ωB97M-V//ωB97X-D3(BJ) run on gas-phase dissociation BMe2(CH2Ph)⁺ → BMe(CH2Ph) + CH3⁺ (remark: not checked against measurements) finished: dissociation energy at 0 K = 6.03 eV
ωB97M-V//ωB97X-D3(BJ) run on gas-phase dissociation V(NtBu)I3⁺ → V(NtBu)I2⁺ + I (remark: not checked against measurements; includes a large, rough spin-orbit shift) finished: dissociation energy at 0 K = 1.43 eV
ωB97M-V//ωB97X-D3(BJ) run on gas-phase dissociation Cr(CO)4(PMe3)⁺ → Cr(CO)3(PMe3) + CO⁺ (remark: not checked against measurements; far from the other functionals; the double hybrid and the other functionals disagree; a ground state's spin is unsure) finished: dissociation energy at 0 K = 9.36 eV
ωB97M-V//ωB97X-D3(BJ) run on gas-phase dissociation Ti(NCO)(NMe2)3⁺ → Ti(NCO)(NMe2)2 + NMe2⁺ (rearranged) (remark: not checked against measurements) finished: dissociation energy at 0 K = 1.62 eV
ωB97M-V//ωB97X-D3(BJ) run on the gas-phase dissociation MnCp(C2H4)(CO)2⁺ → MnCp(CO)2⁺ + C2H4 (remark: not checked against measurements; the double hybrid and the other functionals disagree; a ground state's spin is unsure) finished: dissociation energy at 0 K = 0.96 eV
ωB97M-V//ωB97X-D3(BJ) run on gas-phase dissociation Cu(thd)2⁻ → Cu(thd)⁻ + thd, thd: 2,2,6,6-tetramethyl-3,5-heptanedionato (remark: not checked against measurements) finished: dissociation energy at 0 K = 4.19 eV
ωB97M-V//ωB97X-D3(BJ) run on gas-phase dissociation CrCpF⁺ → CrF⁺ + Cp (remark: not checked against measurements) finished: dissociation energy at 0 K = 4.09 eV
ωB97M-V//ωB97X-D3(BJ) run on gas-phase dissociation IrCp(CO)(thf)⁻ (in loosely held pieces) → Ir(CO)(thf)⁻ + Cp, thf: tetrahydrofuran (remark: not checked against measurements) finished: dissociation energy at 0 K = 3.36 eV
ωB97M-V//ωB97X-D3(BJ) run on gas-phase dissociation MoCl5(OSiMe3)⁻ → MoCl5⁻ + OSiMe3 (remark: not checked against measurements; far from the other functionals) finished: dissociation energy at 0 K = 2.68 eV
ωB97M-V//ωB97X-D3(BJ) run on gas-phase dissociation NiMe2(cod)⁺ (rearranged) → NiMe2 + cod⁺, cod: 1,5-cyclooctadiene (remark: not checked against measurements; a ground state's spin is unsure) finished: dissociation energy at 0 K = 4.96 eV
ωB97M-V//ωB97X-D3(BJ) run on gas-phase dissociation PdCpH⁻ → PdH⁻ + Cp (remark: not checked against measurements) finished: dissociation energy at 0 K = 2.48 eV
ωB97M-V//ωB97X-D3(BJ) run on the gas-phase dissociation LaEt2(NH2)⁺ → LaEt2 + NH2⁺ (remark: not checked against measurements) finished: dissociation energy at 0 K = 8.74 eV
ωB97M-V//ωB97X-D3(BJ) run on gas-phase dissociation SbMe2(tBu)⁺ → SbMe(tBu) + CH3⁺ (remark: not checked against measurements) finished: dissociation energy at 0 K = 4.71 eV
ωB97M-V//ωB97X-D3(BJ) run on gas-phase dissociation V(NtBu)Cl3⁺ → V(NtBu)Cl2 + Cl⁺ (remark: not checked against measurements; the double hybrid and the other functionals disagree; the ion is at best metastable) finished: dissociation energy at 0 K = 6.54 eV
ωB97M-V//ωB97X-D3(BJ) run on the gas-phase dissociation Ti(NMe2)3(O2CH)⁺ → Ti(NMe2)2(O2CH) + NMe2⁺ (rearranged) (remark: not checked against measurements) finished: dissociation energy at 0 K = 1.61 eV
ωB97M-V//ωB97X-D3(BJ) run on gas-phase dissociation V(NtBu)H3⁺ (rearranged) → VH3 + NtBu⁺ (rearranged) (remark: not checked against measurements; unsure, as CCSD(T) disagrees; the double hybrid and the other functionals disagree; spin-contaminated; lacks the spin-orbit correction) finished: dissociation energy at 0 K = 3.68 eV
ωB97M-V//ωB97X-D3(BJ) run on the gas-phase dissociation CrCp(CO)(NO)⁻ → Cr(CO)(NO)⁻ + Cp (remark: not checked against measurements; spin-contaminated; a ground state's spin is unsure) finished: dissociation energy at 0 K = 3.70 eV
ωB97M-V//ωB97X-D3(BJ) run on the gas-phase dissociation Ni(CO)2(NCMe)⁺ (rearranged) → Ni(CO)(NCMe)⁺ + CO, NCMe: acetonitrile (remark: not checked against measurements; unsure, as CCSD(T) disagrees; the double hybrid and the other functionals disagree) finished: dissociation energy at 0 K = 0.83 eV
ωB97M-V//ωB97X-D3(BJ) run on the gas-phase dissociation HfI(NMe2)⁺ → HfI + NMe2⁺ (rearranged) (remark: not checked against measurements) finished: dissociation energy at 0 K = 3.30 eV
ωB97M-V//ωB97X-D3(BJ) run on gas-phase dissociation TeCl(NHtBu)⁻ → Te(NHtBu)⁻ + Cl (remark: not checked against measurements) finished: dissociation energy at 0 K = 2.66 eV
ωB97M-V//ωB97X-D3(BJ) run on the gas-phase dissociation SeH(OSiMe3)⁻ → Se(OSiMe3) + H⁻ (remark: not checked against measurements) finished: dissociation energy at 0 K = 3.13 eV
ωB97M-V//ωB97X-D3(BJ) run on gas-phase dissociation Sc(iPr)Cl2⁻ (rearranged) → Sc(iPr)Cl + Cl⁻ (remark: not checked against measurements) finished: dissociation energy at 0 K = 2.96 eV
ωB97M-V//ωB97X-D3(BJ) run on gas-phase dissociation Ti(C5Me5)H3⁺ (rearranged) → TiH3⁺ (rearranged) + C5Me5 (remark: not checked against measurements) finished: dissociation energy at 0 K = 3.79 eV
ωB97M-V//ωB97X-D3(BJ) run on the gas-phase dissociation Co(CO)(NO)(thf)⁻ (in loosely held pieces) → Co(NO)(thf)⁻ (as loosely held pieces) + CO, thf: tetrahydrofuran (remark: not checked against measurements; spin-contaminated) finished: dissociation energy at 0 K = 1.81 eV
ωB97M-V//ωB97X-D3(BJ) run on C2H4 loss from the weakly bound gas-phase complex SnF4(C2H4)⁻ to give SnF4⁻ (remark: not checked against measurements) finished: dissociation energy at 0 K = 0.12 eV
ωB97M-V//ωB97X-D3(BJ) run on the gas-phase dissociation Y(NEtMe)2(OH)⁺ (rearranged) → Y(NEtMe)(OH)⁺ (rearranged) + NEtMe (remark: not checked against measurements) finished: dissociation energy at 0 K = 1.97 eV
ωB97M-V//ωB97X-D3(BJ) run on gas-phase dissociation Ti(MeCp)H3⁺ (rearranged) → TiH3⁺ (rearranged) + MeCp (remark: not checked against measurements; unsure, as CCSD(T) disagrees) finished: dissociation energy at 0 K = 3.27 eV
ωB97M-V//ωB97X-D3(BJ) run on the gas-phase dissociation VCl3(NHtBu)⁻ → VCl3 + NHtBu⁻ (remark: not checked against measurements) finished: dissociation energy at 0 K = 5.27 eV
ωB97M-V//ωB97X-D3(BJ) run on gas-phase dissociation As(NEtMe)2(OH)⁻ → As(NEtMe)2⁻ + OH (remark: not checked against measurements; the ion is at best metastable) finished: dissociation energy at 0 K = 2.13 eV
ωB97M-V//ωB97X-D3(BJ) run on gas-phase dissociation BBr3(NHMe2)⁺ → BBr2(NHMe2) + Br⁺ (remark: not checked against measurements) finished: dissociation energy at 0 K = 6.94 eV
ωB97M-V//ωB97X-D3(BJ) run on gas-phase dissociation SiCl3(iPr-amd)⁺ → SiCl3 + iPr-amd⁺ (rearranged), iPr-amd: N,N'-diisopropylacetamidinato (remark: not checked against measurements) finished: dissociation energy at 0 K = 1.62 eV
ωB97M-V//ωB97X-D3(BJ) run on gas-phase dissociation VEt3(OH)⁻ → VEt2(OH)⁻ (rearranged) + C2H5 (remark: not checked against measurements) finished: dissociation energy at 0 K = 2.53 eV